DFT results

Task: estimate the r2SCAN+U result for Mn1 O5 Se2 (space group #15).
Answer: elastic constant C44 18.6 GPa, elastic constant C55 11.6 GPa, elastic constant C66 38.6 GPa, elastic constant C15 -0.3 GPa, elastic constant C25 -1.9 GPa and elastic constant C35 0.2 GPa

Q: What does DFT (r2SCAN) give for LaAg2GaGe (space group P4/nmm)?
A: The PDOS(E_F) of germanium 4p orbitals per eV per atom of Ge is 0.41.

Task: estimate the DFT (r2SCAN) result for Cs1 Cu1 F6 Ga1 (space group #74).
Answer: formation energy per atom -2.6 eV per atom

Task: estimate the hybrid DFT (HSE06) result for Bi3 Li1 O12 Ra4 (space group #229).
Answer: theoretical E_gap with SO coupling 1.81 eV

Q: What does DFT (r2SCAN) give for Li2 Pa1 S6 Y2 (space group #12)?
A: The mean Li Bader volume is 4.0 Å3, the mean Y Bader volume is 14.4 Å3, the mean Pa Bader volume is 19.9 Å3 and the mean S Bader volume is 32.5 Å3.

Task: estimate the r2SCAN+rVV10 result for ordered K0.5Li0.5Se (space group #122).
Answer: formation energy per atom -1.0 eV per atom

Task: estimate the r2SCAN+rVV10 result for Br5 Hg1 Pb1 Rb1 (space group #15).
Answer: average Rb Bader charge 0.87 e, average Pb Bader charge 1.21 e, average Hg Bader charge 0.71 e and average Br Bader charge -0.56 e

Q: What does DFT (r2SCAN) give for Na1 S2 Y1 (space group #166)?
A: The modulus of elasticity in shear is 33.3 GPa, the elastic modulus is 81.5 GPa, the Poisson ratio is 0.22, the crystallographic density D_x is 3.22 g/cm3, the bulk modulus B is 47.8 GPa and the universal elastic anisotropy index is 0.39.

Q: What does DFT (r2SCAN) give for C1 Ga2 N1 Nb4 (space group #164)?
A: The DOS at E_F is 0.33 per eV per atom.

Q: What does DFT (r2SCAN) give for Ba1 Ge2 Ni1 Rh1 (space group #119)?
A: The modulus of the germanium nuclear quadrupole coupling e²Qq/h is 12.0 MHz and the highest Ge NQR frequency is 2.00 MHz.

Task: estimate the r2SCAN+rVV10 result for Au1 Br3 Rb1 (space group #12).
Answer: b-axis hole mass m_h,b 0.18 m_0, effective hole mass along a direction tilted 7° from the c axis 0.33 m_0 and hole effective mass at 7° from the normal to the bc plane 1.4 m_0

Task: estimate the r2SCAN+rVV10 shifted to the HSE06 gap result for C18H20Br2N4O6 (space group #2).
Answer: direct-transition absorption onset at α = 1 × 10⁴ cm⁻¹ 4.22 eV, theoretical blueshift of the absorption onset from the bandgap 0.04 eV, direct-transition absorption onset at α = 10 × 10⁴ cm⁻¹ 4.25 eV, direct contribution to the absorption coefficient at 589 nm 0.00 per μm and ideal solar conversion efficiency of a 0.5 micron thick PV cell without phonon-assisted absorption 0.0 %

Q: What does DFT (r2SCAN) give for Mg5InAl (space group P4/mmm)?
A: The PDOS(E_F) of indium 5s orbitals per eV per atom of In is 0.091, the PDOS(E_F) of indium 5p orbitals per eV per atom of In is 0.46 and the PDOS(E_F) of aluminum 3p orbitals per eV per atom of Al is 0.57.

Task: estimate the r2SCAN+rVV10 result for Mg1 Te3 Y2 (space group #167).
Answer: DOS at E_F 0.38 per eV per atom

Task: estimate the r2SCAN+rVV10 result for Br1 O2 Rb1 S1 (space group #59).
Answer: dE_g/dP -45.2 meV/GPa, theoretical slope of E_g versus the natural logarithm of volume 0.71 eV, theoretical derivative of the smallest direct gap with respect to ln V 0.70 eV and bulk modulus B 15.7 GPa

Q: What does r2SCAN shifted to the HSE06 gap give for Ca3NbN3 (space group Cmcm)?
A: The refractive index n along [100] at λ = 589 nm is 2.76, the real part of the refractive index for E ∥ b at 589 nm is 2.64 and the refractive index for 589 nm light polarised parallel to the c-axis is 1.27.

Q: What does r2SCAN + SOC give for Ag1 Cs2 P1 (space group #63)?
A: The magnitude of the valence-band spin splitting is 0.00 meV, the linear-in-k valence-band spin-splitting parameter is 0.00 eV Å, the spin-orbit-induced spin splitting in the conduction band is 0.00 meV and the CB spin-splitting coefficient α is 0.00 eV Å.

Task: estimate the r2SCAN+rVV10 result for Sb1 Se2 (space group #164).
Answer: formation energy per atom -0.2 eV per atom

Q: What does DFT (r2SCAN) give for Hf3 O8 Sr2 (space group #12)?
A: The B_0 is 119 GPa.

Task: estimate the DFT (r2SCAN) result for Pd2 Sr3 Zn3 (space group #63).
Answer: bulk resistivity times mean free path along the axis where the product is largest 34.8 ×10⁻¹⁶ Ω m²

Task: estimate the DFT (r2SCAN) result for As1 Nb3 O24 P6 (space group #146).
Answer: B_0 53 GPa

Task: estimate the DFT (r2SCAN) result for Ag5 Al6 La3 (space group #59).
Answer: formation energy per atom -0.4 eV per atom

Q: What does r2SCAN+rVV10 give for Na3TiV2Te6 (space group C2/m)?
A: The DOS at the Fermi level (SOC included) is 0.25 per eV per atom.

Q: What does r2SCAN+rVV10 give for Cl2 Eu1 H6 N2 (space group #12)?
A: The theoretical VBM–CBM gap is 0.6 eV.

Q: What does DFT (r2SCAN) give for Bi1 Ga5 Sr5 (space group #187)?
A: The wavelength of the reflectance dip is 520 nm and the reflectance at the dip is 49 %.

Q: What does r2SCAN+U give for Co1 O6 Sc2 Sn1 (space group #146)?
A: The hole effective mass along the c axis is 28 m_0.

Task: estimate the DFT (r2SCAN) result for Ag1 Ce2 N1 P2 (space group #12).
Answer: P 3p orbital occupancy per atom 3.7, P 3p-band center vs. E_F (occupied states) -2.94 eV, N 2p orbital occupancy per atom 3.7 and N 2p-band center vs. E_F (occupied states) -2.87 eV

Task: estimate the DFT (r2SCAN) result for Ag3 Au3 In2 (space group #47).
Answer: reflectance at a wavelength of 450 nm 73 %, reflectance at a wavelength of 550 nm 79 %, reflectance at a wavelength of 633 nm 81 % and reflectance at a wavelength of 650 nm 81 %

Q: What does DFT (r2SCAN) give for C1 P3 Sc8 Se3 (space group #166)?
A: The reflectance at a wavelength of 450 nm is 34 %, the reflectance at a wavelength of 550 nm is 25 %, the reflectance at a wavelength of 633 nm is 24 % and the reflectance at a wavelength of 650 nm is 24 %.

Q: What does r2SCAN+U give for Na2 Ni1 O6 Pu1 (space group #14)?
A: The mean Na Bader volume is 7.9 Å3, the mean Ni Bader volume is 7.6 Å3, the mean Pu Bader volume is 12.9 Å3 and the mean O Bader volume is 13.0 Å3.

Task: estimate the DFT (r2SCAN) result for In1 Nb2 Rh2 Sb1 (space group #122).
Answer: elastic constant C11 253 GPa, elastic constant C12 124 GPa, elastic constant C13 125 GPa, elastic constant C33 252 GPa, elastic constant C44 69.3 GPa and elastic constant C66 70.0 GPa

Task: estimate the DFT (r2SCAN) result for Ag2 Ba3 Sr2 (space group #12).
Answer: theoretical VBM–CBM gap 0.0 eV